Simulation summary

[r2SCAN+rVV10] iPrOH adsorbed on fluorinated wurtzite ZnO(10-10), with 11.9 F per nm², coverage 0.75 per nm², intact (remark: the surface is metastable, as it has a lower form; a bond of the surface opens): shortest bond from adsorbate O to surface Zn = 1.98 Å, shortest hydrogen bond (O-H···F, from the adsorbate's H to the acceptor) = 1.71 Å, largest change in C-O bond length on adsorption = 0.033 Å, largest change in O-H bond length on adsorption = 0.022 Å